Computed values

crystal, space group, theory, result
tetragonal In6SnBi, P4/mmm, DFT-r2SCAN, n(Sn 5p) per atom summed over filled states 2.3; occupied Sn 5p band centre relative to E_F -2.99 eV; n(Bi 6s) per atom summed over filled states 1.8; occupied Bi 6s band centre relative to E_F -10.63 eV; n(Bi 6p) per atom summed over filled states 3.0; occupied Bi 6p band centre relative to E_F -2.79 eV
monoclinic KCuBr2F, P21/m, r2SCAN+U+rVV10, V/N 22.8 Å^3/atom
monoclinic Zr2Te, C2/m, DFT-r2SCAN, imaginary dielectric function ε_2 (interband only) at 3 eV 16; imaginary dielectric function ε_2 (interband only) at 5 eV 8.8
Sr3Mg4Ga4, Immm, DFT-r2SCAN, 4d-projected local density of states at the Fermi level per eV per strontium atom 0.52; 4s-projected local density of states at the Fermi level per eV per gallium atom 0.023; 4p-projected local density of states at the Fermi level per eV per gallium atom 0.76